Simulation summary

Ag$_{2}$AlBO$_{4}$ (space group I$\bar{4}$, no. 82); GGA-PBEsol; shear modulus (VRH average): 39.44 GPa; Hill-averaged Young's modulus: 109.3 GPa; second-order elastic constant C$_{11}$: 226.2 GPa; second-order elastic constant C$_{12}$: 123.2 GPa; second-order elastic constant C$_{13}$: 138.1 GPa